## gaseous Sn(OH)(iPr-amd), name: (N,N'-diisopropylacetamidinato)(hydroxo)tin
binary-encounter-Bethe (BEB) theory on G0W0 levels//ωB97X-D3(BJ) results
remark: not checked against measurements
electron-impact TICS at 70 eV: 33.3 Å²
electron-impact TICS at 100 eV: 32.3 Å²
electron-impact TICS at 200 eV: 25.5 Å²
electron-impact TICS at 500 eV: 14.9 Å²
electron-impact TICS at 1000 eV: 9.00 Å²

## gaseous CdCl, name: cadmium monochloride
binary-encounter-Bethe (BEB) theory on G0W0 levels//ωB97X-D3(BJ) results
remark: not checked against measurements
electron-impact TICS at 70 eV: 8.58 Å²
electron-impact TICS at 100 eV: 8.28 Å²
electron-impact TICS at 200 eV: 6.64 Å²
electron-impact TICS at 500 eV: 4.01 Å²
electron-impact TICS at 1000 eV: 2.47 Å²

## gaseous AlHCl, name: chlorohydridoaluminium
binary-encounter-Bethe (BEB) theory on G0W0 levels//ωB97X-D3(BJ) results
remark: not checked against measurements
electron-impact TICS at 70 eV: 7.32 Å²
electron-impact TICS at 100 eV: 6.75 Å²
electron-impact TICS at 200 eV: 4.95 Å²
electron-impact TICS at 500 eV: 2.73 Å²
electron-impact TICS at 1000 eV: 1.61 Å²

## gaseous BCpMe2, name: (cyclopentadienyl)dimethylborane
binary-encounter-Bethe (BEB) theory on G0W0 levels//ωB97X-D3(BJ) results
remark: not checked against measurements
electron-impact TICS at 70 eV: 20.9 Å²
electron-impact TICS at 100 eV: 20.1 Å²
electron-impact TICS at 200 eV: 15.7 Å²
electron-impact TICS at 500 eV: 9.09 Å²
electron-impact TICS at 1000 eV: 5.48 Å²

## gaseous SnCl2(SMe2), name: dichloro(dimethyl sulfide)tin
binary-encounter-Bethe (BEB) theory on G0W0 levels//ωB97X-D3(BJ) results
remark: not checked against measurements
electron-impact TICS at 70 eV: 21.7 Å²
electron-impact TICS at 100 eV: 20.4 Å²
electron-impact TICS at 200 eV: 15.4 Å²
electron-impact TICS at 500 eV: 8.67 Å²
electron-impact TICS at 1000 eV: 5.16 Å²

## gaseous InCl(AsH3), name: (arsine)chloroindium
binary-encounter-Bethe (BEB) theory on G0W0 levels//ωB97X-D3(BJ) results
remark: not checked against measurements
electron-impact TICS at 70 eV: 14.0 Å²
electron-impact TICS at 100 eV: 13.1 Å²
electron-impact TICS at 200 eV: 10.1 Å²
electron-impact TICS at 500 eV: 5.86 Å²
electron-impact TICS at 1000 eV: 3.55 Å²

## gaseous ZnCl(NH2), name: amidochlorozinc
binary-encounter-Bethe (BEB) theory on G0W0 levels//ωB97X-D3(BJ) results
remark: not checked against measurements
electron-impact TICS at 70 eV: 8.94 Å²
electron-impact TICS at 100 eV: 8.88 Å²
electron-impact TICS at 200 eV: 7.48 Å²
electron-impact TICS at 500 eV: 4.77 Å²
electron-impact TICS at 1000 eV: 3.03 Å²

## gaseous GeMe3(OPh), name: trimethyl(phenoxy)germane
binary-encounter-Bethe (BEB) theory on G0W0 levels//ωB97X-D3(BJ) results
remark: not checked against measurements
electron-impact TICS at 70 eV: 28.9 Å²
electron-impact TICS at 100 eV: 28.0 Å²
electron-impact TICS at 200 eV: 22.0 Å²
electron-impact TICS at 500 eV: 12.8 Å²
electron-impact TICS at 1000 eV: 7.73 Å²

## gaseous Si(CH2Ph)(OMe)3, name: (benzyl)trimethoxysilane
binary-encounter-Bethe (BEB) theory on G0W0 levels//ωB97X-D3(BJ) results
remark: not checked against measurements
electron-impact TICS at 70 eV: 34.0 Å²
electron-impact TICS at 100 eV: 33.3 Å²
electron-impact TICS at 200 eV: 26.7 Å²
electron-impact TICS at 500 eV: 15.8 Å²
electron-impact TICS at 1000 eV: 9.60 Å²

## gaseous SiCl2I, name: dichloroiodosilyl radical
binary-encounter-Bethe (BEB) theory on G0W0 levels//ωB97X-D3(BJ) results
remark: not checked against measurements
electron-impact TICS at 70 eV: 15.2 Å²
electron-impact TICS at 100 eV: 14.1 Å²
electron-impact TICS at 200 eV: 10.5 Å²
electron-impact TICS at 500 eV: 5.82 Å²
electron-impact TICS at 1000 eV: 3.45 Å²

## gaseous Ni(EtCp)F, name: (ethylcyclopentadienyl)fluoronickel
binary-encounter-Bethe (BEB) theory on G0W0 levels//ωB97X-D3(BJ) results
remark: not checked against measurements
electron-impact TICS at 70 eV: 20.4 Å²
electron-impact TICS at 100 eV: 20.6 Å²
electron-impact TICS at 200 eV: 17.6 Å²
electron-impact TICS at 500 eV: 11.1 Å²
electron-impact TICS at 1000 eV: 6.92 Å²

## gaseous IrCl3, name: iridium trichloride
binary-encounter-Bethe (BEB) theory on G0W0 levels//ωB97X-D3(BJ) results
remark: not checked against measurements
electron-impact TICS at 70 eV: 16.2 Å²
electron-impact TICS at 100 eV: 15.6 Å²
electron-impact TICS at 200 eV: 12.3 Å²
electron-impact TICS at 500 eV: 7.12 Å²
electron-impact TICS at 1000 eV: 4.30 Å²

## gaseous MoO2Br, name: bromodioxomolybdenum
binary-encounter-Bethe (BEB) theory on G0W0 levels//ωB97X-D3(BJ) results
remark: not checked against measurements
electron-impact TICS at 70 eV: 11.3 Å²
electron-impact TICS at 100 eV: 11.2 Å²
electron-impact TICS at 200 eV: 9.16 Å²
electron-impact TICS at 500 eV: 5.53 Å²
electron-impact TICS at 1000 eV: 3.39 Å²

## gaseous SiH(NHtBu), name: (tert-butylamido)hydridosilicon
binary-encounter-Bethe (BEB) theory on G0W0 levels//ωB97X-D3(BJ) results
remark: not checked against measurements
electron-impact TICS at 70 eV: 18.2 Å²
electron-impact TICS at 100 eV: 17.4 Å²
electron-impact TICS at 200 eV: 13.5 Å²
electron-impact TICS at 500 eV: 7.76 Å²
electron-impact TICS at 1000 eV: 4.66 Å²

## gaseous GaI, name: gallium monoiodide
binary-encounter-Bethe (BEB) theory on G0W0 levels//ωB97X-D3(BJ) results
remark: not checked against measurements
electron-impact TICS at 70 eV: 9.32 Å²
electron-impact TICS at 100 eV: 8.54 Å²
electron-impact TICS at 200 eV: 6.39 Å²
electron-impact TICS at 500 eV: 3.75 Å²
electron-impact TICS at 1000 eV: 2.32 Å²

## gaseous Rh(hfac)(C2H4), name: (ethylene)(hexafluoroacetylacetonato)rhodium
binary-encounter-Bethe (BEB) theory on G0W0 levels//ωB97X-D3(BJ) results
remark: not checked against measurements
electron-impact TICS at 70 eV: 29.8 Å²
electron-impact TICS at 100 eV: 30.5 Å²
electron-impact TICS at 200 eV: 26.4 Å²
electron-impact TICS at 500 eV: 16.6 Å²
electron-impact TICS at 1000 eV: 10.4 Å²

## gaseous NO, name: nitric oxide
binary-encounter-Bethe (BEB) theory on G0W0 levels//ωB97X-D3(BJ) results
remark: not checked against measurements
electron-impact TICS at 70 eV: 2.81 Å²
electron-impact TICS at 100 eV: 2.94 Å²
electron-impact TICS at 200 eV: 2.59 Å²
electron-impact TICS at 500 eV: 1.65 Å²
electron-impact TICS at 1000 eV: 1.03 Å²

## gaseous furan
binary-encounter-Bethe (BEB) theory on G0W0 levels//ωB97X-D3(BJ) results
remark: not checked against measurements
electron-impact TICS at 70 eV: 10.6 Å²
electron-impact TICS at 100 eV: 10.4 Å²
electron-impact TICS at 200 eV: 8.43 Å²
electron-impact TICS at 500 eV: 5.02 Å²
electron-impact TICS at 1000 eV: 3.07 Å²

## gaseous GeH3(NMe2), name: (dimethylamino)germane
binary-encounter-Bethe (BEB) theory on G0W0 levels//ωB97X-D3(BJ) results
remark: not checked against measurements
electron-impact TICS at 70 eV: 13.3 Å²
electron-impact TICS at 100 eV: 12.7 Å²
electron-impact TICS at 200 eV: 9.82 Å²
electron-impact TICS at 500 eV: 5.64 Å²
electron-impact TICS at 1000 eV: 3.39 Å²

## gaseous CoS, name: cobalt monosulfide
binary-encounter-Bethe (BEB) theory on G0W0 levels//ωB97X-D3(BJ) results
remark: not checked against measurements
electron-impact TICS at 70 eV: 8.22 Å²
electron-impact TICS at 100 eV: 8.08 Å²
electron-impact TICS at 200 eV: 6.76 Å²
electron-impact TICS at 500 eV: 4.28 Å²
electron-impact TICS at 1000 eV: 2.70 Å²

## gaseous Pt(MeCp)HMe2, name: hydridodimethyl(methylcyclopentadienyl)platinum
binary-encounter-Bethe (BEB) theory on Hartree-Fock orbitals with an ωB97M-V threshold results
remark: not checked against measurements
electron-impact TICS at 70 eV: 25.5 Å²
electron-impact TICS at 100 eV: 24.8 Å²
electron-impact TICS at 200 eV: 19.8 Å²
electron-impact TICS at 500 eV: 11.7 Å²
electron-impact TICS at 1000 eV: 7.08 Å²

## gaseous tBuSH, name: tert-butanethiol
binary-encounter-Bethe (BEB) theory on G0W0 levels//ωB97X-D3(BJ) results
remark: not checked against measurements
electron-impact TICS at 70 eV: 16.0 Å²
electron-impact TICS at 100 eV: 15.3 Å²
electron-impact TICS at 200 eV: 11.9 Å²
electron-impact TICS at 500 eV: 6.81 Å²
electron-impact TICS at 1000 eV: 4.09 Å²

## gaseous Hf(NMe2)(OH)3, name: (dimethylamido)trihydroxohafnium
binary-encounter-Bethe (BEB) theory on G0W0 levels//ωB97X-D3(BJ) results
remark: not checked against measurements
electron-impact TICS at 70 eV: 19.6 Å²
electron-impact TICS at 100 eV: 19.4 Å²
electron-impact TICS at 200 eV: 15.8 Å²
electron-impact TICS at 500 eV: 9.53 Å²
electron-impact TICS at 1000 eV: 5.84 Å²

## gaseous PMe2(iPr), name: isopropyldimethylphosphine
binary-encounter-Bethe (BEB) theory on G0W0 levels//ωB97X-D3(BJ) results
remark: not checked against measurements
electron-impact TICS at 70 eV: 19.6 Å²
electron-impact TICS at 100 eV: 18.7 Å²
electron-impact TICS at 200 eV: 14.4 Å²
electron-impact TICS at 500 eV: 8.25 Å²
electron-impact TICS at 1000 eV: 4.95 Å²